Crystal  Case  Functional  Remark  Result
Cu (111), bare  reaction [C5H7O2]* + MoO2Cl2 → Cl* + [C5H7O2]MoO2Cl* at a full inhibitor layer of acetylacetone (enol) (bound by Hacac → C5H7O2* + ½ H2; 2.7 per nm²), 1.48 nm² cell  r²SCAN+rVV10  not checked against measurements  reaction energy from the separated reactants to the adsorbed products -1.41 eV
otherwise H-passivated Ge(001)-2×1 surface  reaction Cl* + H* → HCl(g) (recombinative desorption; both atoms leave one Ge atom) with both atoms from the first of two neighbouring top atoms that aren't dimerised (GeH-Cl and GeH-H), 2.56 nm² cell  rev-vdW-DF2//r²SCAN+rVV10  not checked against measurements  net reaction energy to the desorbed, separated products 1.18 eV; reaction energy to the adsorbed products, before desorption 1.00 eV; desorption energy E_des (gaseous product) 0.18 eV
β-Si3N4(0001) with 6.0 NH2 and 6.0 NH per nm²  etch step (*N)2(*NH)SiF + CH2F2(g) → (*N)2SiF2 + *NH(CH2F) (CH2F2 breaking the Si-N back bond (to *NH)), 1.50 nm² cell  RPBE//r²SCAN+rVV10  not checked against measurements; other bonds change too  reaction energy referenced to the separated reactants 2.91 eV; minimum ΔE_rxn over the sites sampled (separated reactants → product) 2.97 eV
bond scission in SiCl2N(C(CH3)(NCH(CH3)2))(CH(CH3)2)* giving iPr-amd* + SiCl2* on CoSi(100) with mixed Co/Si termination  iPr-amd: N,N'-diisopropylacetamidinate  rev-vdW-DF2  not checked against measurements  ΔrE for separately adsorbed species -0.15 eV
H dissociation step AlH(N(CH3)3)(ad) → Al(N(CH3)3)(ad) + H(ad) on the Al/Sc-terminated Al3Sc(111) slab  -  r²SCAN+rVV10//rev-vdW-DF2  this method puts whole depositions too far uphill  ΔrE for separately adsorbed species -0.46 eV
Ru(0001) + 4.0 Cl nm⁻² (terrace)  etch step *RuO2 + *Cl → RuO2Cl(g) (the Ru is an adatom, and takes Cl from the terrace), 1.01 nm² cell  RPBE//r²SCAN+rVV10  not checked against measurements; the open-shell product is less sure  energy change of reaction through to fully separated products 3.04 eV; desorption energy of the product molecule 2.78 eV; desorption energy of the gaseous product relative to its most stable adsorbed state found 2.85 eV
surface reaction Ta(NH)Cl5(a) → Ta(NH)Cl4(a) + Cl(a) on the N termination of ε-TaN(10-11)  -  rev-vdW-DF2  this method puts whole depositions too far uphill; a bond is so stretched that an adsorbate may be little more than its pieces  ΔrE for separately adsorbed species -2.36 eV
reaction Ta(CH3NCH2)(N(CH3)2)* → Ta(N(CH3)2)* + CH3NCH2* on Al-terminated Al3Ta(110)  -  optB88-vdW//rev-vdW-DF2  this method puts whole depositions too far uphill  ΔrE for separately adsorbed species 1.31 eV
the reaction CHCCHCCH* → CHCCH* + CHC* on Mo(321)  -  optB88-vdW//rev-vdW-DF2  not checked against measurements  ΔrE for separately adsorbed species -0.52 eV
organosilicate glass (SiCOH) with 25% of the bridging O atoms replaced by CH2 (Si32C16O48H32 supercell)  reaction Si-O + HCl → Si-Cl + H-O of one molecule with one Si-O bond, at one 1.63 Å bond picked for a low transition state, with the attacked Si bonded to 2 O and 2 C, and the leaving O to 2 Si at an angle of 134° to the bond  r²SCAN on r²SCAN+rVV10 geometries  the same calculation in r2SCAN+rVV10 missed its lab check on reaction energies; the glass is a bond-switching model; the attacked bond doesn't fully break  energy of reaction from the separated gas molecule and glass, negative when energetically favored 0.88 eV
surface reaction AlH(CH3)2Cl(ads) + TiCl3(ads) → Al(CH3)2Cl(ads) + TiHCl3(ads) on Al-terminated Al3Ti(110)  -  RPBE//rev-vdW-DF2  this method puts whole depositions too far uphill; an adsorbate has partly split  ΔrE for separately adsorbed species -0.24 eV
the reaction Ru(chd)(CO)3* → Ru(chd)(CO)2* + CO* on Al-terminated RuAl(100)  chd: 1,3-cyclohexadiene  r²SCAN+rVV10//rev-vdW-DF2  this method puts whole depositions too far uphill; an adsorbed state has a lower form, perhaps behind a barrier  ΔrE for separately adsorbed species -1.35 eV
clean TiN(100)  reaction Et2S → C2H5S* + C2H5* (Et2S = diethyl sulfide), 1.16 nm² cell  rev-vdW-DF2//r²SCAN+rVV10  not checked against measurements  reaction energy from the separated reactants to the adsorbed products, with the surface annealed -1.25 eV
the reaction TiBr* + H* → Ti* + HBr* on Si-terminated C54-TiSi2(111)  -  rev-vdW-DF2  this method puts whole depositions too far uphill  ΔrE for separately adsorbed species 2.22 eV
amorphous MoO3 with 4.1 OH/nm² (model of the native oxide on Mo)  reaction O-H* + MoO2Cl2 → O-MoO2Cl* + HCl at a full inhibitor layer of aniline (bound by aniline + OH* → C6H6N* + H2O; 2.7 per nm²), less one molecule per cell,, 1.46 nm² cell  rev-vdW-DF2//r²SCAN+rVV10  not checked against measurements; a structure isn't fully relaxed; one patch of a glass that a learned potential made  reaction energy from the separated reactants to the adsorbed products -0.49 eV
*Mo(NH3)F → *MoF + *NH3 on β-Mo2N(001) (Mo/N-terminated)  -  rev-vdW-DF2  this method puts whole depositions too far uphill; the program warned about an electronic state  ΔrE for separately adsorbed species -0.39 eV
a-Al2O3 slab with 7.2 surface OH per nm²  reaction MoCl5 → MoCl4* + Cl* at a full inhibitor layer of 1-octanethiol (bound by OctSH + OH* → C8H17S* + H2O; 4.5 per nm²), less one molecule per cell,, 1.11 nm² cell  rev-vdW-DF2//r²SCAN+rVV10  not checked against measurements; a product has no bond to the surface, and might desorb; a surface atom is drawn up, over an unknown barrier; one patch of a glass that a learned potential made; the slab has a lower form  reaction energy from the separated reactants to the adsorbed products -0.36 eV
the reaction SiClOC(CH3)(CHC(CH3)(O))* → acac* + SiCl* on Si-terminated CoSi2(111)  acac: acetylacetonate  rev-vdW-DF2  not checked against measurements  ΔrE for separately adsorbed species 0.48 eV
H-covered AlN(0001) surface  reaction Al(CH3)3(g) + H* → Al(CH3)2* + CH4(g) (exchange with a surface group; the molecule's C atom bonds to the surface group's H atom, and the rest of the molecule stays on the surface) at a surface Al atom, H on three top atoms in four, 1.00 nm² cell  r²SCAN+rVV10  not checked against measurements; other bonds change too  net reaction energy including product desorption, from separated reactants to separated products -1.88 eV; reaction energy to the adsorbed product state, referenced to the separated reactants, before desorption -1.99 eV; desorption energy E_des (gaseous product) 0.11 eV
elementary step CCCCC* → CCC* + C2* on Al-terminated γ-phase TiAl(110)  -  RPBE//rev-vdW-DF2  not checked against measurements  ΔrE for separately adsorbed species 0.25 eV
hydroxylated m-ZrO2(-111) with 4.5 bridging OH/nm²  reaction [C4H11O3P]* + Ru(tmm)(CO)3 → [C4H11O3P]Ru(tmm)(CO)2* + CO (Ru(tmm)(CO)3 = tricarbonyl(trimethylenemethane)ruthenium) at a full inhibitor layer of butylphosphonic acid (bound by BuPO3H2 + OH* → PC4H10O3* + H2O; 4.5 per nm²), 1.33 nm² cell  ωB97M-V//r²SCAN+rVV10  not checked against measurements; the reference layer relaxed to a lower form  reaction energy from the separated reactants to the adsorbed products 0.96 eV
elementary step IrF4* → IrF3* + F* at the Al/Ir-terminated (110) surface of IrAl  -  rev-vdW-DF2  this method puts whole depositions too far uphill  ΔrE for separately adsorbed species -0.25 eV
Br atom transfer from adsorbed SiBr2 to the Si-terminated (112) surface of tetragonal MoSi2, leaving SiBr*  -  rev-vdW-DF2  not checked against measurements; the surface itself rearranges  ΔrE for separately adsorbed species -0.30 eV
the reaction Rh(CH2CHCH2)* → Rh(CH2CHCH)* + H* on Rh(111)  -  rev-vdW-DF2  this method puts whole depositions too far uphill  ΔrE for separately adsorbed species -0.21 eV